First-principles data

Task: estimate the r2SCAN+rVV10 shifted to the HSE06 gap result for Pu2OBr3 (C2/m).
Answer: long-wavelength refractive index 2.73, electronic dielectric constant 7.46, 589 nm refractive index 1.86, birefringence in the long-wavelength limit 0.804, refractive-index anisotropy at 589 nm 1.034 and energy at which direct absorption first reaches 1 per micrometre 0.94 eV

Q: What does r2SCAN+rVV10 shifted to the HSE06 gap give for C8H7N3O4 (P-1)?
A: The long-wavelength refractive index is 1.81, the electronic dielectric constant is 3.27, the 589 nm refractive index is 1.86, the birefringence in the long-wavelength limit is 0.514, the refractive-index anisotropy at 589 nm is 0.572 and the Abbe number is 19.

Task: estimate the r2SCAN shifted to the HSE06 gap result for Hf3Ni4Sb2As2 (I-42m).
Answer: long-wavelength refractive index 4.07, electronic dielectric constant 16.6, 589 nm refractive index 4.61, birefringence in the long-wavelength limit 0.125, refractive-index anisotropy at 589 nm 0.098 and energy at which direct absorption first reaches 1 per micrometre 1.31 eV

Q: What does r2SCAN shifted to the HSE06 gap give for GdAlO3 (R-3c)?
A: The long-wavelength refractive index is 1.94, the electronic dielectric constant is 3.75, the 589 nm refractive index is 1.96, the birefringence in the long-wavelength limit is 0.038, the refractive-index anisotropy at 589 nm is 0.039 and the Abbe number is 62.

Q: What does r2SCAN+U+rVV10 shifted to the HSE06 gap give for KMgTiCl6 (C2/c)?
A: The long-wavelength refractive index is 1.70, the electronic dielectric constant is 2.90, the 589 nm refractive index is 1.74, the birefringence in the long-wavelength limit is 0.020, the refractive-index anisotropy at 589 nm is 0.024 and the Abbe number is 29.

Q: What does r2SCAN shifted to the HSE06 gap+SOC give for AtI (Cmcm)?
A: The long-wavelength refractive index is 2.89, the electronic dielectric constant is 8.33, the 589 nm refractive index is 4.90, the birefringence in the long-wavelength limit is 1.617, the refractive-index anisotropy at 589 nm is 4.421 and the energy at which direct absorption first reaches 1 per micrometre is 1.95 eV.

Q: What does r2SCAN shifted to the HSE06 gap give for LiMnSc4S8 (Cm)?
A: The long-wavelength refractive index is 2.68, the electronic dielectric constant is 7.19, the 589 nm refractive index is 2.64, the birefringence in the long-wavelength limit is 0.229, the refractive-index anisotropy at 589 nm is 0.444 and the energy at which direct absorption first reaches 1 per micrometre is 1.19 eV.

Q: What does r2SCAN shifted to the HSE06 gap give for Sr3Rh2O6 (R-3c)?
A: The long-wavelength refractive index is 2.27, the electronic dielectric constant is 5.16, the 589 nm refractive index is 2.41, the birefringence in the long-wavelength limit is 0.367, the refractive-index anisotropy at 589 nm is 0.495 and the energy at which direct absorption first reaches 1 per micrometre is 2.71 eV.

Task: estimate the r2SCAN+rVV10 shifted to the HSE06 gap result for C4N5S3 (P-1).
Answer: long-wavelength refractive index 2.56, electronic dielectric constant 6.53, birefringence in the long-wavelength limit 1.419, refractive-index anisotropy at 589 nm 3.518, energy at which direct absorption first reaches 1 per micrometre 1.26 eV and theoretical absorption edge offset above Eg 0.08 eV

Q: What does r2SCAN+rVV10 shifted to the HSE06 gap give for KErSnI6 (P312)?
A: The long-wavelength refractive index is 2.13, the electronic dielectric constant is 4.54, the 589 nm refractive index is 2.26, the birefringence in the long-wavelength limit is 0.070, the refractive-index anisotropy at 589 nm is 0.103 and the Abbe number is 11.

Task: estimate the r2SCAN shifted to the HSE06 gap result for Pb8Zn(BO3)6 (R-3).
Answer: long-wavelength refractive index 2.03, electronic dielectric constant 4.12, 589 nm refractive index 2.09, birefringence in the long-wavelength limit 0.076, refractive-index anisotropy at 589 nm 0.088 and Abbe number 24

Task: estimate the r2SCAN shifted to the HSE06 gap result for ordered Cs1.5K0.5TeO4 (P-3m1).
Answer: long-wavelength refractive index 1.67, electronic dielectric constant 2.78, 589 nm refractive index 1.69, birefringence in the long-wavelength limit 0.035, refractive-index anisotropy at 589 nm 0.038 and Abbe number 39